At the RPBE//rev-vdW-DF2 level, ring-C6 adsorbed on Si-terminated IrSi(011) (axes b < a < c) (ring-C6: a ring of bare carbon atoms) (remark: the same calculation in rev-vdW-DF2 missed its lab check) shows a formation energy referenced to gas-phase CH4 and H2 of 13.90 eV.
According to optB88-vdW//r2SCAN+rVV10, the reaction [C3H7O]* + HfCp(NMe2)3 → NMe2* + [C3H7O]Hf(C5H5)(NMe2)2 (HfCp(NMe2)3 = (cyclopentadienyl)tris(dimethylamido)hafnium) at a full inhibitor layer of isopropanol (bound by iPrOH + OH* → C3H7O* + H2O; 5.0 per nm²), less one molecule per cell, on amorphous HfO2 with 6.7 OH/nm² (1.19 nm² cell) (remark: not checked against measurements; from a constrained structure, not a true saddle; one patch of a glass that a learned potential made) has a transition-state energy referenced to the reactants at infinite separation of 3.31 eV and a transition-state energy relative to the adsorbed state of 4.26 eV.
At the LDA level, t-HfO2:Sc (P42/nmc) with 12.5% Sc on the cation sublattice and 3.12% charge-compensating V_O on the O sublattice (clamped to the polar phase's (111) plane at 0% biaxial strain, in its own lowest orientation, one quasi-random Hf28Sc4O62 cell) (remark: the same calculation in r2SCAN+rVV10 missed its lab check; the tetragonal cell is distorted, and is tetragonal only on average) shows an average low-frequency dielectric constant at constant strain of 29.9, a static permittivity normal to the film at fixed strain, with its fourfold axis at about 55° to the film's normal of 27.1, a smallest principal value of εr^S (static) of 20.9, an intermediate principal static dielectric constant at constant strain of 31.7 and an ε_max^S (static, largest principal value) of 37.0.
According to ωB97M-V//r2SCAN+rVV10 with a CCSD(T) cluster correction, the reaction O-SiCl3* + H2O → O-SiCl2(OH)* + HCl (co-reactant's ligand exchange; following O-H* + SiCl4 → O-SiCl3* + HCl; the grafted Si is bonded to one O of the surface) on amorphous SiO2 with 4.1 OH/nm² (1.45 nm² cell) (remark: not checked against measurements; one patch of a glass that a learned potential made) has a pre-reaction adsorption energy, negative when bound of -0.51 eV, a ΔE_rxn from the separated reactants to the separated products of -0.18 eV, an E(adsorbed products) − E(separated reactants), before desorption of -0.49 eV and a desorption energy of the gaseous product of 0.31 eV.
According to PBEsol + Landauer transport, Al at the Σ3(111)[1-10] coherent twin boundary in fcc Ir (substituting for Ir, 3.12 solute atoms per nm²) (remark: the same calculation in r2SCAN missed its lab check on pure metals' clean boundaries; may not be converged) has a solute-induced increase in specific grain boundary resistance of 0.278 fΩ m², a specific resistance of 0.375 fΩ m², a R̄ of 41.8 % and a Landauer conductance per unit area of 1.115 ×10¹⁵ S/m².
According to ωB97X-D3(BJ), gaseous RhBr4⁺ (singlet, cation of: rhodium tetrabromide) has a rhodium–bromine distance (centre to ligand) of 2.252 Å, a smallest Br–Rh–Br valence angle of 109 deg and a widest angle at rhodium between two Rh–Br bonds of 110 deg.
According to CCSD(T)//ωB97X-D3(BJ), the gas-phase dissociative electron attachment e⁻ + GeO(OH)2 → Ge(OH)2 + O⁻ (remark: not checked against measurements) has a 0 K thermochemical threshold energy of 2.19 eV.
At the rev-vdW-DF2 level, an ordered monolayer of the thiol C11H24OS (R-SH → RS* + ½ H2, R = 11-hydroxyundecyl) on uncoated TiN(100) substrate (3.2 molecules per nm², 2 per cell) (remark: not checked against measurements) shows a reaction energy per molecule relative to the uncoated surface and gas-phase molecules (negative = favorable) of -2.10 eV, an areal reaction energy ΔE/A (uncoated surface and gas as reference, ΔE < 0 favorable) of -6.7 eV/nm² and a surface work function prior to functionalisation of 3.18 eV.
At the HSE06 on r2SCAN geometries level, an O atom (bonded to 3 Ga; 3.94 Å from the defect) at an O vacancy (charge +2; the missing O was bonded to 3 In and 1 Ga; nearest metals In at 2.2 Å, Ga at 2.2 Å, In at 2.4 Å, In at 2.9 Å and Zn at 3.5 Å) in amorphous InGaZnO4 (remark: such values missed their lab check; a learned potential made the glass) shows an oxygen-17 quadrupolar coupling C_Q of 6.99 MHz.
According to ωB97X-D3(BJ), the bimolecular gas-phase exchange BCl3 + Al(C2H5)3 → BCl2CH2CH3 + Al(C2H5)2Cl has a length of the first reactant's boron–chlorine bond undergoing reaction of 1.74 Å, a B-Cl Mayer BO (reacting bond, reactant 1) of 1.33, a B partial charge in the first reactant (Hirshfeld scheme) of 0.16 e, a length of the reacting Al–C bond in the second reactant of 1.96 Å, a second-reactant Mayer bond order for the Al–C bond that undergoes reaction of 1.03 and a charge on the aluminum centre in the second reactant by Hirshfeld partitioning of 0.57 e.
At the r²SCAN level, trivalent Si center back-bonded to two N atoms and one O atom near the Si(001)/Si4O5N2 interface (1.9 Å into the amorphous Si4O5N2 from interface 1, total charge 0, reaction: Si• + HF → Si-F + H) (remark: one path at one site in one model; the bonds that change differ from those named; the released atom ends up bonded, not free; may include a change elsewhere in the stack; not checked against measurements) shows an energy change from the isolated neutral dangling bond and gaseous HF to the initial state of -0.38 eV, a transition-state energy relative to the isolated neutral dangling bond and gas-phase HF of 0.60 eV and a ΔE(∞), reactants and products each at infinite separation of -0.83 eV.
At the transition-state theory on rev-vdW-DF2//r2SCAN+rVV10 level, the reaction Hf(MeCp)2Me(OMe) → Hf(MeCp)2(OMe)* + Me* (Hf(MeCp)2Me(OMe) = methoxo(methyl)bis(methylcyclopentadienyl)hafnium) at a full inhibitor layer of 3-hexyne (bound by hexyne → C6H9* + ½ H2; 3.4 per nm²) on clean (110) facet of W (1.48 nm² cell, gas at 10 Pa) (remark: not checked against measurements; with estimated vibrations) shows a log10 of the rate constant from the adsorbed state in s⁻¹ at 250 °C of -17.4.
At the scalar-relativistic PBE0 level, an isolated neutral Ca–Mo atom pair (lowest electronic state found, relative to the separate atoms) (remark: not checked against measurements) shows an interatomic potential at 1.2 Å of 50.58 eV, an interatomic potential at 1.3 Å of 32.84 eV, an interatomic potential at 1.4 Å of 20.98 eV, an interatomic potential at 1.5 Å of 13.25 eV, an interatomic potential at 1.6 Å of 8.324 eV and an interatomic potential at 1.8 Å of 3.575 eV.
At the HSE06 level, polar orthorhombic (Pca21) Hf0.5Zr0.5O2 with Zn on 9.38% of the cation sites and compensating vacancies on 4.69% of the O sites (stress-free, one quasi-random Zr15Hf14Zn3O61 cell) (remark: not checked against measurements) shows a tr(ε∞)/3 of 4.44.
According to r2SCAN+rVV10//rev-vdW-DF2, CH3CH2CH3 adsorbed on Mo(321) (remark: the same calculation in rev-vdW-DF2 missed its lab check) has an E_ads (negative if bound) of -0.73 eV and a formation energy referenced to gas-phase CH4 and H2 of 0.78 eV.
According to HSE06-D3(BJ)//r2SCAN+rVV10 with a CCSD(T) cluster correction, the etch step (*Si)3Si(CH3) + HF(g) → (*Si)3SiF + CH4(g) (HF replacing CH3) on Si(111), with one CH3 on each top Si atom (1.15 nm² cell) (remark: r2SCAN+rVV10 missed its lab check on barriers) has a ΔE‡ relative to the adsorbed reactants of 2.32 eV, a ΔE‡ measured from the separated reactants of 2.21 eV and a ΔE‡_rev (adsorbed products → TS) of 3.66 eV.
According to RPBE//rev-vdW-DF2, the reaction N2H4* + O* → NH2NH* + OH* on the Ru(10-15) surface (remark: the barrier may be too low, as DFT didn't follow the whole path) has an activation energy Ea (reference: reactants adsorbed separately) of 0.89 eV.
At the r2SCAN+rVV10 level, charge-compensated Y/Ge co-doped polar orthorhombic ZrO2 (Pca2_1) with Y on 6.25% and Ge on 3.12% of cation sites and vacancies on 1.56% of O sites (stress-free, one quasi-random Zr29Y2GeO63 cell) shows a mean Born effective charge on Y atoms of 4.03 e, a mean Born effective charge on Zr atoms of 5.34 e, a mean Born effective charge on Ge atoms of 3.98 e and a mean Born effective charge on O atoms of -2.65 e.
According to r2SCAN+rVV10, a 6-atom Rh cluster on bare AlN(10-10) (lowest form found, unreacted with the surface) (remark: this method missed its lab check; a larger cell may hold a lower, longer shape; the flat form isn't level) has a cluster binding energy per atom vs. separated adatoms on the surface (positive = bound) of 0.97 eV, an E_(N−1) + E1 − EN (adsorbed clusters and isolated adatom) of 1.24 eV, a formation energy per atom relative to the bulk metal of 1.45 eV, a per-atom atomisation energy of the adsorbed cluster into gas-phase atoms, leaving the clean slab of 4.34 eV, an energy to split into supported clusters of 4 and 2 atoms of 1.98 eV and an energy to split into supported clusters of 3 and 3 atoms of 1.97 eV.
At the ωB97X-D3(BJ) level, gaseous FeF3⁺ (quintet, cation of: iron trifluoride) shows a Hirshfeld charge q(Fe) of 1.09 e, a minimum Hirshfeld charge on a single F atom of -0.05 e, a highest Hirshfeld charge on any F atom of 0.00 e, a Fe Hirshfeld spin population of 3.33, a minimum F atomic spin population (Hirshfeld) of 0.22 and a maximum Hirshfeld spin population on a single F atom of 0.23.
According to LDA, Nd-doped wurtzite AlN with Nd on 16.7% of cation sites (stress-free, one quasi-random Al40Nd8N48 cell) (remark: not checked against measurements) has an a of 3.218 Å and a lattice parameter c of 5.110 Å.
At the ωB97X-D3(BJ) level, gaseous Ni(acac)2⁻ (doublet, anion of: bis(acetylacetonato)nickel) shows a ZPE correction of 6.104 eV.
According to CCSD(T)//ωB97X-D3(BJ), gaseous SnFI (name: fluoroiodotin) (remark: not checked against measurements) has a vertical ionization energy of 9.60 eV, an adiabatic ionisation potential (AIP) of 9.19 eV and an adiabatic electron affinity (EA_a) of 1.54 eV.
At the r2SCAN ΔSCF on r2SCAN+rVV10 geometries level, a Cl atom (in Cl3Hf; bonded to Hf; accepting an H bond from O; one of 3 alike) of the adsorbed product of the step O-H* + HfCl4 → O-HfCl3* + HCl on hydroxylated (111) surface of MgO with a bridging OH coverage of 13.1 nm⁻² (coverage 1.09 per nm²) (remark: not checked against measurements; the product may have lower forms) shows a ΔBE(Cl 2p3/2) vs. Cl bonded to Hf in HfCl4(g) of -4.80 eV, a Cl 2p3/2 CLS in the initial-state approximation, relative to Cl bonded to Hf in isolated HfCl4 molecules of -3.98 eV and a final-state contribution to the Cl 2p3/2 core-level shift relative to Cl bonded to Hf in gas-phase HfCl4 of -0.82 eV.